Simulation summary

According to MACE-MPA-0 (machine-learned potential), CaPtP (I4$_{1}$md) has a C44 of 37.49 GPa, a Hill-averaged Poisson ratio of 0.325, a speed of sound (longitudinal, polycrystalline) of 4.522 km/s, a polycrystalline transverse sound velocity of 2.302 km/s and a Debye temperature Θ$_{D}$ from the average sound velocity of 283.6 K.
At the DFT (r2SCAN) level, Hf$_{2}$S (P$\bar{3}$m1) shows an intrinsic resistivity at 300 K of 22.6 uOhm cm.